Simulation summary

Calculations on Rb3TiOF5 (space group I4mm) with r²SCAN yield a quadrupole coupling size (O) of 1.95 MHz and a highest NQR line (O) of 0.585 MHz.
With r²SCAN, we obtain for GaPt4Sr2As3 (space group No. 115) a quadrupole coupling size (Ga) of 18.4 MHz and a highest NQR line (Ga) of 9.21 MHz.